Al3Ir2Ta [P4/mmm]; r2SCAN; density ρ 12.37 g/cm³; average nearest-neighbor distance 2.625 Å; lattice parameter a 2.940 Å; length of lattice vector c 10.04 Å; Ir-site bond length averaged over the 8 nearest neighbours 2.583 Å
SnPb3S4 [P4/mmm], Pm-3m ordering; PBEsol; mean atomic volume 25.2 A^3/atom
Ti2ZrGeO8 [Cm], 5 GPa; r2SCAN (remark: doubtful); hole conductivity effective mass (directional harmonic mean) 4.566 m₀
NbSbO5 [P4/nmm], lattice fixed to that of NbVO5; HSE06; theoretical direct band gap 4.407 eV